Computed values

Formula; Case; Method; Remark; Result
β-Si3N4(0001) with 6.0 NH2 and 6.0 NH per nm²; "band of the bend of NH bonded to two Si (mixed with the antisymmetric Si-N stretch of NH bonded to two Si; one mode per cell) at the reacting site after the step N-H* + Hf(NEtMe)4 → N-Hf(NEtMe)3* + HNEtMe, 1.5 nm² cell"; GGA-PBEsol; "not checked against measurements; the product may have lower forms; rough, from few k-points"; in-plane IR intensity per cell (x + y) 520 km/mol
(2×1)-reconstructed Si(100) surface with each dimer capped by one OH and one H and all OH on the same side of the row; band of the Si-O stretch of OH bonded to Si (one mode per cell) at the reacting site before the step O-H* + MoO2Cl2 → O-MoO2Cl* + HCl, A_cell = 1.2 nm²; GGA-PBEsol; "not checked against measurements; rough, from few k-points"; in-plane IR intensity per cell (x + y) 78 km/mol
hydroxylated α-cristobalite SiO₂(101) (single silanols, 4.9 OH/nm²); "band of the rock of CH2 bonded to C and Si (mixed with the rock of CH3 bonded to C; rock of CH2 bonded to two C; one mode per cell) at the reacting site after the step O-H* + Si(nPr)Cl3 → O-Si(nPr)Cl2* + HCl, A_cell = 1.6 nm²"; rev-vdW-DF2; "not checked against measurements; the product may have lower forms"; IR intensity per cell from the dynamic dipole normal to the surface 0.2 km/mol